DFT results

crystal & case & theory & remark & result \\
\hline
α-cristobalite SiO2(101) with 2.4 OSiMe3 and 2.4 OH per nm² & Ta atom (bonded to 5 F, and to O of the surface) of intact adsorbed TaF5, coverage 0.61 per nm² & r²SCAN on r²SCAN+rVV10 geometries & one of several forms of this termination & Bader charge of Ta (ground state) 3.14 e \\
adsorbate-free Ta(110) & surface Ta atom (bonded to H and 10 Ta, and to B of the adsorbate; level with the adsorbate-free surface's top heavy atom; one of 2 alike) beside reacted B2H6 (split into 2 × BH2 (on Ta) and 2 × H (on Ta)), at a coverage of 0.81/nm² & r²SCAN on r²SCAN+rVV10 geometries & other products may be lower & Bader charge of Ta (ground state) 0.33 e; Bader charge of Ta (with the core hole, counting its charge) -0.40 e \\